second intermediate in the aqueous cleavage of the Ge-Ge bond of GeH2(GeH3)-GeH3 (a cluster model of germanium) by F⁻, 6 further explicit waters, etchant at 1 mol/L, direct path with no adduct; at this point: with the bond broken and a new group on the center / ωB97M-V/SMD//B3LYP-D4 / net atomic charge of the germanium centre from intrinsic atomic orbitals 0.70 e / IAO-derived partial atomic charge on the Ge being displaced -0.39 e
second intermediate in the aqueous oxidation of the Ge-Si bond of GeH3-SiH3 (a cluster model of SiGe) by H2O2 with F⁻, 3 further explicit waters, etchant at 1 mol/L, its parts already together, multistep oxidation; at this point: with the bond broken and nothing in its place / ωB97M-V/SMD//B3LYP-D4 / net atomic charge of the germanium centre from intrinsic atomic orbitals -0.37 e / IAO-derived partial atomic charge on the Si being displaced 1.06 e
aqueous-phase intermediate of Ge-Si bond breaking in cluster Ge(SiH$_3$)(OH)$_2$-SiH$_3$ (SiGe model) by H2O, 2 further explicit waters, in pure water, direct path with no adduct; at this point: with the bond broken and a new group on the center / ωB97M-V/SMD//B3LYP-D4 / net atomic charge of the germanium centre from intrinsic atomic orbitals 1.33 e / IAO-derived partial atomic charge on the Si being displaced -0.28 e
the third intermediate in the aqueous oxidation of the Ge-Si bond of GeH(OH)2-SiH3 (a cluster model of SiGe) by H2O2 with HF, 3 further explicit waters, etchant at 1 mol/L, its parts already together, multistep oxidation; at this point: with the bond broken and nothing in its place / ωB97M-V/SMD//B3LYP-D4 / net atomic charge of the germanium centre from intrinsic atomic orbitals 0.54 e / IAO-derived partial atomic charge on the Si being displaced 1.07 e
the second intermediate in the aqueous cleavage of the Ge-Ge bond of Ge(GeH3)(OH)2-GeH3 (a cluster model of germanium) by HF2⁻, 4 further explicit waters, etchant at 1 mol/L, associative path; at this point: with the bond broken and a new group on the center / ωB97M-V/SMD//B3LYP-D4 / net atomic charge of the germanium centre from intrinsic atomic orbitals 1.38 e / IAO-derived partial atomic charge on the Ge being displaced -0.38 e / WBI of the newly formed Ge–F bond 0.60